First-principles data

At the binary-encounter-Bethe (BEB) theory on G0W0 levels//ωB97X-D3(BJ) level, gaseous Zn(NHMe) (name: (methylamido)zinc) (remark: not checked against measurements) shows a Maxwell-averaged electron ionisation rate coefficient ⟨σv⟩ at Te = 2 eV of 5.8e-16 m³/s, a Maxwell-averaged electron ionisation rate coefficient ⟨σv⟩ at Te = 3 eV of 3.3e-15 m³/s, a Maxwell-averaged electron ionisation rate coefficient ⟨σv⟩ at Te = 5 eV of 1.6e-14 m³/s and a Maxwell-averaged electron ionisation rate coefficient ⟨σv⟩ at Te = 10 eV of 7e-14 m³/s. At the harmonic transition-state theory on RPBE//rev-vdW-DF2 level, the reaction ZrCl* + H* → Zr* + HCl* on Al-terminated D023-ZrAl3(110) (remark: a lower minimum lies just before the saddle; no saddle was found on the path) shows a log10 of the forward rate constant in s⁻¹ at 200 °C, per site at unit coverages of -13.0, a log10 of the forward rate constant in s⁻¹ at 300 °C, per site at unit coverages of -8.2 and a log10 of the forward rate constant in s⁻¹ at 400 °C, per site at unit coverages of -4.7. At the DFT-PBEsol level, the band of the symmetric Si-Cl stretch of Cl bonded to Si (mixed with the Si-Si stretch of Si bonded to three Cl and Si; the highest in wavenumber of 3 such; one mode per cell) at the reacting site before the step O-H* + O-Si(SiCl3)Cl2* → (O)2Si(SiCl3)Cl* + HCl (earlier: Si2Cl6 binds at O-H and loses Cl as HCl; SiCl3 = trichlorosilyl) on InGaZnO4 (amorphous, surface OH: 6.9 nm⁻²) (cell area 1.2 nm²) (remark: not checked against measurements; one small patch, and a learned potential made the glass) shows an IR intensity per cell with the field normal to the surface of 1.5 km/mol. At the DD-PBE0 on HSE06 geometries level, Ge on Al's site next to Zn on Al's site in alpha-Al2O3 in R-3c (charge +1, spin 1/2, about C1 symmetry, nucleus: Ge with 6 O at 1.81 to 1.96 Å, part of the defect, 3.22 Å from the atom with the most spin) shows a ⁷³Ge quadrupolar coupling constant of 14.5 MHz and an atomic spin population (Voronoi partitioning) of -0.001 electrons. At the r²SCAN+rVV10 level, the band of the O-H stretch of weakly hydrogen-bonded OH bonded to Si (one mode per cell) at the reacting site before the step Y-O-H* + HfCl4 → Y-O-HfCl3* + HCl (earlier: YCp3 binds at O-H and loses Cp as CpH, then H2O replaces the grafted group's Cp with OH, releasing CpH (twice)) on α-cristobalite SiO2(101) with a single-silanol density of 4.9 nm⁻² (cell area 1.6 nm²) (remark: such values missed their lab check in r2SCAN+rVV10; one OH had gained or lost an atom beforehand, which the equation doesn't show; noisy force constants) shows a harmonic vibrational wavenumber ν̃ of 3684 cm-1 and a harmonic frequency ω of the deuterated analog (D for H) of 2683 cm-1. At the HSE06-D3(BJ)//r²SCAN+rVV10 level, the reaction Co* + 2 Cl* + CH3OH(g) → CoCl(OCH3)(g) + HCl(g) at the added Co atom (originally bonded to 4 Cl) on CoCl2(10-14) with one added CoCl2 unit (1.49 nm² cell) (remark: r2SCAN+rVV10 missed its lab check on which materials etch) shows an energy of the overall reaction per atom removed of 2.19 eV. According to DFT-r2SCAN, TaC in Fm-3m (fully relaxed (110)[1-10] shear deformation) (remark: past the first instability in r2SCAN) has a relative volume change at 10.5% shear strain of 1.7 %, a relative volume change at 14% shear strain of 3.0 %, a relative volume change at 17.5% shear strain of 4.5 %, a relative volume change at 19.8% shear strain of 5.6 %, a relative volume change at 21% shear strain of 6.3 % and a relative volume change at 22.8% shear strain of 7.2 %. According to RPBE//rev-vdW-DF2, the reaction of adsorbed MoNF5 with adsorbed H to produce adsorbed MoNF4 and HF on the Mo/N-terminated (001) surface of β-Mo2N (remark: this method puts whole depositions too far uphill) has a ΔE of reaction with adsorbates at infinite separation of -0.47 eV. According to DFT-r2SCAN, an O vacancy with added F near the interface of orthorhombic Hf0.5Zr0.5O2(100) on amorphous SiO2 (1.8 Å into the orthorhombic Hf0.5Zr0.5O2 from interface 2) (remark: one site in one model; not checked against measurements) has a passivation ΔE (exothermic negative) for atom exchange with F2 molecules, Fermi level at mid-gap in orthorhombic Hf0.5Zr0.5O2 of -5.40 eV and a passivation reaction energy (negative if exothermic) from HF, releasing 1/2 H2 (Fermi level at mid-gap of orthorhombic Hf0.5Zr0.5O2) of -2.59 eV. According to r²SCAN with a full core hole, an O atom (neighbours Ga at 1.81 Å (which has 4 O), Ga at 1.83 Å (4 O), Zn at 2.04 Å (4 O); 2.28 Å from the defect) at an O vacancy (charge +2; the missing O was bonded to 1 Ga and 3 Zn; nearest metals Zn at 2.0 Å, Zn at 2.3 Å, Zn at 2.5 Å, Ga at 3.2 Å and Ga at 3.2 Å) in a-GaZnO (Ga:Zn = 1:1) (1 eV smearing, energy calibration from the experimental ZnO peak position) (remark: such values missed their lab check; a learned potential made the glass; includes a lasting rearrangement of the glass) has an energy of the 5th of 5 peaks in the oxygen K-edge X-ray absorption spectrum of 545.1 eV. According to DFT-r2SCAN, an In atom (bonded to 5 O; 2.64 Å from the defect) at an O vacancy holding one H (charge -1; as H on metal; the missing O was bonded to 3 In and 1 Ga; nearest metals Ga at 1.9 Å, In at 2.4 Å, In at 2.6 Å, In at 2.7 Å and In at 3.1 Å) in a-InGaO (In:Ga = 1:1) (remark: such values missed their lab check, which had only other elements; a learned potential made the glass; it may ionize in a larger cell; metals trap two of the electrons, and in HSE06 such forms are almost never as stable as charge +1; includes a lasting rearrangement of the glass) has a C_Q(¹¹⁵In) of 125 MHz and an EFG asymmetry parameter η of 0.63. According to PW6B95-D3(BJ)//ωB97X-D3(BJ), the gas-phase reaction Ta(N(CH3)2)5 + SiH3OH → Ta(N(CH3)2)4(OSiH3) + HN(CH3)2 (second reactant: a molecular model of a lone silanol, in its smallest model; surface modeled: silica) (remark: not checked against measurements) has an enthalpy of reaction at 298 K of -77.7 kJ mol⁻¹. According to DFT-HSE06, a lanthanum–gallium defect pair (La_Zr–Ga_Zr) in monoclinic ZrO2 in P21/c (charge -1, spin 1/2, about C1 symmetry, nucleus: Zr with 7 O at 2.07 to 2.22 Å, 2.18 Å from the atom with the most spin) (remark: this charge is never the stable one; the isotropic part lacks core polarization) has a Zr-91 spin-dipolar hyperfine constant A_dip (A∥ = A_iso + 2A_dip) of 0.29 MHz. At the DD-PBE0 on HSE06 geometries level, a phosphorus-on-gallium antisite defect (P_Ga) in GaP (charge +1, spin 1/2, about C3v symmetry, nucleus: Ga with 4 P at 2.35 to 2.43 Å, 4.57 Å from the atom with the most spin, mean of 6 alike) shows an atomic spin population (Voronoi partitioning) of 0.001 electrons. According to DFT-r2SCAN, an H atom (neighbours Zn at 1.68 Å (which has 3 O), In at 1.92 Å (5 O); nearest O at 2.70 and 2.81 Å) at an O vacancy holding one H (charge -1; as H on metal; the missing O was bonded to 2 In and 2 Zn; nearest metals Zn at 1.9 Å, In at 2.2 Å, In at 2.3 Å, Zn at 2.3 Å and Zn at 3.0 Å) in amorphous InGaZnO_x (In/Ga/Zn molar ratio 3/1/1) (remark: such values missed their lab check, which had only other elements; a learned potential made the glass; it may ionize in a larger cell; metals trap two of the electrons, and in HSE06 such forms are almost never as stable as charge +1) has a C_Q(²H) of 0.067 MHz and an EFG asymmetry parameter η of 0.15. According to r²SCAN molecular dynamics, the recoil ejection of Cl from the surface of hydroxylated monoclinic HfO2(001), with 7.6 bridging OH per nm², then modified (added HCl: 5.7 per nm²) (kick along the outward normal to the Cl atom, which has no covalent bonds to the surface and is outermost, 1.06 nm² cell at 0 K, one trajectory after a recoil of 5.597 eV) has an outward z-displacement of Cl at time 10.3 fs of 0.56 Å, an outward z-displacement of Cl at time 19.3 fs of 1.02 Å, an outward z-displacement of Cl at time 29.8 fs of 1.51 Å, an outward z-displacement of Cl at time 41.8 fs of 2.02 Å and an outward z-displacement of Cl at time 55.3 fs of 2.55 Å. According to r²SCAN+rVV10, the reaction Si-O + H2 → Si-H + H-O of one molecule with one Si-O bond in a-ZrSiO4 (encounter complex at a typical 1.65 Å bond, attacked Si 4-fold coordinated by O, leaving O bound to 1 Si and 2 Zr at 98° and 139° to the bond) (remark: a learned potential made the glass) has a net atomic charge on the attacked Si (Bader) of 3.22 e, a Bader charge on the leaving O atom of -1.50 e, a Bader charge on the attacking H atom of the molecule of 0.00 e and an AIM charge on the hydrogen atom being transferred of 0.01 e. At the r²SCAN ΔSCF on r²SCAN+rVV10 geometries level, an N atom (bonded to 2 C, and to Si of the surface) of intact adsorbed pyridine on clean Si(111)-(2×2) adatom–rest-atom surface (coverage 0.65 × 10¹⁴ cm⁻²) (remark: not checked against measurements; the real surface's full reconstruction is left out) shows a N 1s XPS binding-energy shift relative to N bonded to 2 C in gas-phase py of -1.07 eV, an initial-state part of the N 1s shift (relative to N bonded to 2 C in gaseous pyridine) of 1.42 eV and a final-state (screening) part of the N 1s shift (relative to N bonded to 2 C in gaseous pyridine) of -2.49 eV. According to LAK ΔSCF on r²SCAN geometries, an In atom (with a share of the trapped electrons; neighbours O at 2.12, 2.14, 2.30 and 2.37 Å; nearest metal In at 2.87 Å; 1.69 Å from the defect) at an O vacancy with one H 4.0 Å away (charge -1; as H on metal; the missing O was bonded to 2 In and 2 Zn; the metals nearest to the vacant site are In at 1.3 Å, In at 1.7 Å, In at 2.8 Å, Zn at 3.8 Å and Ga at 3.8 Å) in amorphous InGaZnO_x (In/Ga/Zn molar ratio 3/1/2) (remark: not checked against measurements; a learned potential made the glass; metals trap two of the electrons, and in HSE06 such forms are almost never as stable as charge +1; without the cell's charged background, about 0.2 eV higher per unit of positive charge) has an In 3d BE shift vs. mean In BE of the defect-free film of -0.36 eV. At the binary-encounter-Bethe (BEB) theory on G0W0 levels//ωB97X-D3(BJ) level, gaseous SeCl(NHtBu) (name: (tert-butylamido)chloroselenium) (remark: not checked against measurements) shows a 70 eV total electron ionisation (EI) cross-section of 21.9 Å², a 100 eV total electron ionisation (EI) cross-section of 21.0 Å², a 200 eV total electron ionisation (EI) cross-section of 16.3 Å², a 500 eV total electron ionisation (EI) cross-section of 9.39 Å² and a 1000 eV total electron ionisation (EI) cross-section of 5.64 Å². At the RPBE//rev-vdW-DF2 level, H2* dissociation to 2 H* on N(CH3)2/Mo(321) at a coverage of 3.6 N(CH3)2/nm² (surface cell area 1.11 nm²) (remark: an adsorbed state may be short-lived; it may split as it lands) shows a reaction barrier measured from the adsorbed reactant of 0.05 eV. According to DFT-r2SCAN, an O atom (neighbours Ga at 1.81 Å (which has 4 O), Ga at 1.83 Å (4 O), Zn at 1.93 Å (4 O); 2.66 Å from the defect) at interstitial H (charge -1; as H on metal; nearest metals In at 1.8 Å, In at 2.2 Å, Ga at 2.7 Å, Zn at 2.8 Å and Ga at 2.9 Å) in amorphous InGaZnO_x (In/Ga/Zn molar ratio 2/1/2) (remark: not checked against measurements; a learned potential made the glass; usually not the lowest form at this charge; without the cell's charged background, about 0.2 eV higher per unit of positive charge; with the core hole its sign may differ) has a ΔEB(O 1s, initial state) with respect to the pristine-film O average of -0.14 eV and an initial-state O 1s core-level shift (CLS) from the same atom's binding energy in the pristine structure of -0.55 eV. According to r²SCAN-D4//ωB97X-D3(BJ), the gas-phase dissociation Y(NEtMe)2(OH) → Y(NEtMe)(OH) + NEtMe (remark: not checked against measurements) has a D_0 of 3.23 eV. According to ωB97M-V//r²SCAN+rVV10, the ligand transfer F* + Hacac → acac* + HF, which hands acac to a top In atom (originally bonded to 3 O and 3 F) on fluorinated bixbyite In2O3(111) with 3.4 F/nm² (1.78 nm² surface cell) (remark: not checked against measurements; the ligand ends on another atom) has an overall reaction energy, separated reactants to separated products of -0.36 eV. At the RPBE on r²SCAN geometries level, a germanium substitutional on silicon (Ge_Si) in TiSi in Pnma (remark: not checked against measurements) shows a solution energy of Ge relative to bulk Ge and bulk Si of 0.45 eV. At the LC-ωPBE-D3(BJ)/SMD//B3LYP-D4 level, wet-etch cleavage of the Si–P bond of SiF3–PH2 (Si:P cluster model) by HF2⁻(aq) (explicit solvation by 3 further H2O, 1 mol dm⁻³ etchant, associative mechanism as an alternative to the lowest route found) (remark: this method missed its lab check; rough, as a constrained structure stands in for a saddle) shows a ΔG‡ at 25 °C (maximum rise in G from the reactants or any prior minimum) of 38.7 kJ mol⁻¹. At the rev-vdW-DF2//r²SCAN+rVV10 level, the reaction Ca* + F* + CH3OH(g) → Ca(OCH3)* + HF(g) at a top Ca atom (originally bonded to 7 F) on CaF2(111) (1.52 nm² surface cell) (remark: not checked against measurements) shows a reaction energy of ligand uptake of 0.75 eV. At the transition-state theory with Eckart tunneling on ωB97M-V//ωB97X-D3(BJ) level, the gas-phase protolysis ScCp2Cl + HCOOH → Sc(HCOO)CpCl + CpH (remark: this method missed its lab check on rates; overstated, as the saddle lies below the reactants) shows a log10 P_rxn (per collision, T = 100 °C, high-pressure limit) of -5.0, a log10 P_rxn (per collision, T = 200 °C, high-pressure limit) of -5.3, a log10 P_rxn (per collision, T = 300 °C, high-pressure limit) of -5.4 and a log10 P_rxn (per collision, T = 400 °C, high-pressure limit) of -5.5. According to RPBE on rescaled r²SCAN geometries, a suspended (001)-oriented film, 1.18 nm in thickness, of W2N in I41/amd (18-layer slab, W termination on both surfaces, cleavage plane 0.14 Å above the next N plane, 300 K, transport along the higher-conductance in-plane ⟨100⟩ direction) (remark: not checked against measurements) has a width-normalized ballistic conductance of 12.1 G₀/nm, a Sharvin conductance per unit area of 0.786 ×10¹⁵ S/m², a ballistic conductance per area normalized to the bulk value of 0.890 and a conductivity relative to bulk at the same constant relaxation time of 0.732. According to G0W0@ωB97X-D3(BJ)//ωB97X-D3(BJ), gaseous Sn(SH)2 (name: bis(sulfanyl)tin) has a BE of occupied level 1 (levels counted from the highest, degeneracies grouped) of 9.1 eV. According to r²SCAN+rVV10 on rescaled PBEsol geometries, an atomic H adsorbate on the (111)-oriented surface of Co in Fm-3m (bulk-terminated (332) vicinal, 11.3 Å terraces, B step (close-packed edge, triangular microfacet), step-bound H in an hcp hollow, H spacing 7.3 Å along the step, 2 terrace + 1 edge Co neighbours) has a local magnetic moment on H of 0.0 μ_B. According to DFT-r2SCAN, InAlP2 (P-4m2) containing 1.4×10²¹ C atoms/cm³ in place of 12.5% of the Al atoms (ordered alloy, neutral dopants (periodic supercell), pristine r2SCAN lattice, site symmetry Cs, spin-orbit coupling excluded) (remark: not checked against measurements; another form is close in energy, and other methods may prefer it) has an energy of the conduction valley at 0.21 of the way from Γ to Z relative to the band edge in the undoped host of 0.134 eV and an EC,R − E_CBM (undoped host) of 0.267 eV.